First-principles data

formula & symmetry & functional & computed energy band gap [eV] \\
\hline
Y$_2$PtGa$_8$ & P4/mmm, tetragonal & r2SCAN & 0.00 \\
V2CS & R-3m & r2SCAN & 0.00 \\
BaSrVS$_4$ & P2$_1$/m, monoclinic & r²SCAN+rVV10 & 0.14 \\
Y$_3$Mg$_3$Rh$_2$Pt & P$\bar{6}$2m, hexagonal & r2SCAN & 0.00 \\
KNaMgH$_4$ & Cmcm, orthorhombic & HSE06 & 4.45 \\
BaCu4F12 & Im-3m & HSE06 & 0.00 \\
CaCu4P2 & R-3m & HSE06 & 0.00 \\
PtAuTe$_3$ & P2$_1$/m, monoclinic & HSE06 & 0.00 \\
C$_4$H$_6$CdO$_2$S$_4$ & C2/c, monoclinic & r²SCAN+rVV10 & 2.57 \\
CsMn2Br6 & C2/m & HSE06 & 0.55 \\
Mn$_5$VCl$_{12}$ & C2/m, monoclinic & HSE06 & 3.60 \\
Sr3Mg7In4 & C2/m & r2SCAN & 0.00 \\
Hg$_3$CdS$_4$ & Pmn2$_1$, orthorhombic & GW (G0W0 from HSE06) & 1.14 \\
Ba$_3$GdIrO$_6$ & R$\bar{3}$c, rhombohedral & HSE06 & 3.31 \\
CsSb$_2$F$_{11}$ & P2$_1$/c, monoclinic & r2SCAN & 5.72 \\
Cu$_2$CdGeSe$_2$S$_2$ & C2, monoclinic & HSE06 & 1.20 \\